DFT results

1. Si(110) covered by a monolayer of hydrogen (one atom bound to each uppermost Si), reaction Si-H* + MoOCl4 → Si-(MoOCl4·H)*, lateral cell area: 1.25 nm²: r2SCAN+rVV10 length of the new H-Mo bond in the product 1.65 Å, length of the new O-Si bond in the product 1.70 Å
2. hydrogen-passivated Si0.5Ge0.5(100)-(2×1) surface with a single H on every dimer atom, reaction Ge-H* + MoO2Cl2 → Ge-(MoO2Cl2·H)*, lateral cell area: 1.22 nm²: r2SCAN+rVV10 (remark: one random arrangement of the alloy) length of the new H-Mo bond in the product 1.70 Å, length of the new O-Ge bond in the product 1.82 Å